Computed values

HfC (Fm-3m), (100) surface, bulk cleaved between layers separated by 2.32 Å, 16.2 Å slab with Hf and C in each outermost layer, after relaxation in the 1×1 cell, C lying 2.30 Å inward of the outermost atom
functional: DFT-r2SCAN
outward displacement from the bulk site: 0.02 Å
lateral displacement from the bulk site: 0.00 Å
Bader charge: -2.03 e
shortest C-Hf distance: 2.219 Å

SrO (Fm-3m), (110) surface, bulk cleaved between layers separated by 1.82 Å, 16.4 Å slab with Sr and O in each outermost layer, after relaxation in the 1×1 cell, O lying 1.60 Å inward of the outermost atom
functional: DFT-r2SCAN
outward displacement from the bulk site: 0.11 Å
lateral displacement from the bulk site: 0.00 Å
Bader charge: -1.50 e
shortest O-Sr distance: 2.429 Å